First-principles data

| compound | symmetry | functional | result | expt. |
|---|---|---|---|---|
| Ni3LiB2 | P6_222 | r2SCAN | ρ 5.97 g/cm³; formation energy with respect to competing phases -41 meV atom⁻¹; cohesion energy 5.00 eV atom⁻¹; electronic DOS g(EF) 0.23 per eV per atom | - |
| TaTiSbO6 | C2 | r2SCAN | ρ 6.71 g/cm³; formation energy with respect to competing phases 11 meV atom⁻¹; cohesion energy 6.29 eV atom⁻¹ | - |
| Sn2Y5Se5 | I4/mmm | r2SCAN | ρ 5.93 g/cm³; formation energy with respect to competing phases 32 meV atom⁻¹; cohesion energy 5.06 eV atom⁻¹; electronic DOS g(EF) 0.27 per eV per atom | - |
| Ga4PtCo3 | P4/mmm | r2SCAN | ρ 10.77 g/cm³; formation energy with respect to competing phases 66 meV atom⁻¹; cohesion energy 4.17 eV atom⁻¹; electronic DOS g(EF) 0.28 per eV per atom | - |
| Ba2N (dibarium nitride) | R-3m | optB86b-vdW | ρ 4.74 g/cm³; formation energy with respect to competing phases -17 meV atom⁻¹; electronic DOS g(EF) 0.77 per eV per atom | - |
| B5CN4 | Pmma | r2SCAN | ρ 3.36 g/cm³; cohesion energy 6.76 eV atom⁻¹; electronic DOS g(EF) 0.028 per eV per atom | - |
| Al3MgAc | I-4m2 | r2SCAN | ρ 4.67 g/cm³; formation energy with respect to competing phases -5 meV atom⁻¹; cohesion energy 3.53 eV atom⁻¹; electronic DOS g(EF) 0.31 per eV per atom | - |
| W2HgSmO8 | P-1 | r2SCAN | ρ 7.57 g/cm³; formation energy with respect to competing phases 33 meV atom⁻¹ | - |
| SrBr2·6H2O | P321 | r2SCAN+rVV10 | ρ 2.52 g/cm³; cohesion energy 3.67 eV atom⁻¹ | density = 2.386 g/cm³ |
| V3SiB4 | Pmmm | PBEsol | ρ 5.32 g/cm³; formation energy with respect to competing phases 77 meV atom⁻¹; electronic DOS g(EF) 0.48 per eV per atom | - |
| pilsenite (Bi4Te3) | - | r2SCAN+D4 | ρ 8.55 g/cm³; formation energy with respect to competing phases 203 meV atom⁻¹; electronic DOS g(EF) 0.085 per eV per atom | density = 8.45 g/cm³ (pilsenite) |
| CdYbCs2F6 | Fm-3m | r2SCAN | ρ 5.88 g/cm³; formation energy with respect to competing phases 65 meV atom⁻¹; cohesion energy 4.15 eV atom⁻¹ | - |
| FeNi2O4 | Fd-3m | r2SCAN | ρ 5.73 g/cm³; formation energy with respect to competing phases -10 meV atom⁻¹; cohesion energy 4.98 eV atom⁻¹; electronic DOS g(EF) 0.37 per eV per atom | - |
| VMnRuSi | F-43m | r2SCAN | ρ 8.16 g/cm³; cohesion energy 5.26 eV atom⁻¹; electronic DOS g(EF) 0.159 per eV per atom | - |
| CoNi2Ga7 | I4/mmm | r2SCAN | ρ 7.57 g/cm³; formation energy with respect to competing phases 61 meV atom⁻¹; cohesion energy 3.62 eV atom⁻¹; electronic DOS g(EF) 0.48 per eV per atom | - |
| Li3CrF6 | P21/c | r2SCAN+U | ρ 3.28 g/cm³; formation energy with respect to competing phases 41 meV atom⁻¹ | - |